Calculated properties

crystal	symmetry	case	method	ionization potential [eV]
AgNaClBr	R3m, rhombohedral	(11-20) surface, 8.1 Å thick film	HSE06@PBE	6.63
AlGa2As3	Imm2, orthorhombic	(010) surface, 18.1 Å thick film	PBE+D3(BJ)	5.03
gallium selenide (GaSe)	-	neutral Se vacancy defect in a sheet, 36 atoms/cell	PBEsol+D3	5.46
Li2ClF	P4/mmm	(110) surface, 16.5 Å film	AM05	7.22